DFT results

crystal optics for second-harmonic generation (r²SCAN+rVV10's bands, shifted to HSE06's gap) predicts that orthorhombic LiLaSiS₄ [Ama2] (wavelength: 2090) has a spatial walk-off in the optimum phase-matching direction for SHG of 2090 nm light of 1.8 degrees, a birefringence (λ = 2090 nm) of 0.075 and a shortest phase-matched second-harmonic wavelength of 558 nm.